We ran optB88-vdW on cubic NbSi (F-43m) (remark: doubtful: it includes the strain energy of another functional's geometry) and found that its heat of formation is 0.88 eV/atom. When C46H54Si2 (P-1) (at 2 GPa) is calculated with PET-MAD-S 1.6+D3(BJ) (machine-learned potential), the lowest zone-centre optic mode frequency (negative when imaginary) is -35.67 cm-1.